Compound  Space group  Functional  Electron band mass [mₑ]
monoclinic Li2EuGeSe2S2  C2  DFT-r2SCAN  0.48
C13H10BrN5O8  P1  r2SCAN+rVV10  3.60
BaPt2S3  P41212  DFT-r2SCAN  0.99
mullite-type LaMn2O5  -  r2SCAN+U  6.30
tetragonal Tl2TiI2Br4  I4/mmm  r2SCAN+rVV10  2.10
monoclinic Rb2LiPa2Se6  C2/m  r2SCAN+rVV10  7.50
monoclinic C3H6N8O3  P21/c  r2SCAN+rVV10  3.50
monoclinic Sr3Co2RhO9  C2  r2SCAN+U  1.40
monoclinic BaV10O17  C2/c  r2SCAN+U  9.80
monoclinic C13H10N2O4  P21  r2SCAN+rVV10  4.00
monoclinic Li3LaY2Se6  C2/m  DFT-r2SCAN  0.51
Hg2Cd2ZnTe5  I-4m2  r2SCAN+rVV10  0.06
monoclinic CsRbGeS3  C2/m  r2SCAN+rVV10  1.40
orthorhombic RbSr2BiO5  Immm  DFT-r2SCAN  0.62
monoclinic Rb2CeScS4  P2/m  r2SCAN+rVV10  0.79
triclinic C21H14O5  P-1  r2SCAN+rVV10  3.20